Simulation summary

cubic AgBr (100) on a cubic BaSe (100) substrate | r2SCAN+rVV10 with HSE06 band edges | barrier height for holes going from AgBr to BaSe 0.561 eV | barrier height for electrons going from BaSe to AgBr -0.163 eV
perovskite PrScO3 (100)/cubic Rb2O (110) interface, fit 2 | r2SCAN+rVV10 | work of separation 1.08 J m⁻² | shortest film–substrate distance 2.18 angstrom | dipole potential step across the interface 2.08 eV
P21/m MoTe2(001) on Im-3m Cs(110) | r2SCAN+rVV10 | work of separation 0.756 J m⁻² | shortest film–substrate distance 3.60 angstrom | Φ(MoTe2) − Φ(Cs) 2.61 eV
InSb/InSb0.8125As0.1875 heterojunction, pseudomorphic on InAs0.0625Sb0.9375(001) | HSE06 + SOC (remark: a layer has next to no gap) | barrier height for electrons going from InSb to InSb0.8125As0.1875 -0.234 eV | barrier height for holes going from InSb to InSb0.8125As0.1875 0.0529 eV | calculated band gap of InSb 0.0915 eV | calculated band gap of InSb0.8125As0.1875 -0.0898 eV
CaF2 (111) with a Zr (0001) overlayer | r2SCAN+rVV10 with HSE06 band edges | φBn 2.63 eV
cubic LaRu2 (100)/Ruddlesden-Popper Ca3Ti2O7 (100) interface | r2SCAN+rVV10 (remark: this method failed a lab check: work of separation) | work of separation 1.86 J m⁻²
tetragonal YSi2 (001)/orthorhombic HfTe5 (010) interface | r2SCAN+rVV10 | work of separation 0.286 J m⁻² | shortest film–substrate distance 3.06 angstrom | Φ(YSi2) − Φ(HfTe5) 0.0399 eV
hexagonal Mg (10-11)/tetragonal Ti3Ge (110) interface | r2SCAN+rVV10 | work of separation 1.85 J m⁻² | shortest film–substrate distance 2.61 angstrom | Φ(Mg) − Φ(Ti3Ge) 0.154 eV
La2O2Te (lanthanum oxytelluride) in I4/mmm | r2SCAN meta-GGA | shear modulus 36 GPa | Young modulus 92 GPa
Ga0.3125In0.6875As/Al0.3125In0.6875As heterojunction, pseudomorphic on In0.625Al0.375As(001) | HSE06 + SOC | barrier height for electrons going from Ga0.3125In0.6875As to Al0.3125In0.6875As 0.377 eV | barrier height for holes going from Ga0.3125In0.6875As to Al0.3125In0.6875As 0.149 eV | calculated band gap of Ga0.3125In0.6875As 0.464 eV | calculated band gap of Al0.3125In0.6875As 0.990 eV
rhombohedral CaCN2 (11-20) on a hexagonal MoSe2 (0001) substrate, fit 2 | r2SCAN+rVV10 with HSE06 band edges | barrier height for holes going from CaCN2 to MoSe2 0.0527 eV | barrier height for electrons going from MoSe2 to CaCN2 3.51 eV
TlIn2GaTe4 in I222 | r2SCAN meta-GGA | ΔEf -0.42 eV/atom